First-principles data

Al3As2Sb (I-4m2, #119) by MACE-MPA-0 (machine-learned potential) → elastic stiffness coefficient c44 41.82 GPa, Poisson's ratio (Voigt–Reuss–Hill average) 0.309, estimated Vickers hardness (empirical correlation) 4.456 GPa, aggregate compressional wave velocity VP 5.255 km/s, aggregate shear-wave velocity VS 2.764 km/s, elastic-constant Debye temperature TD 313.6 K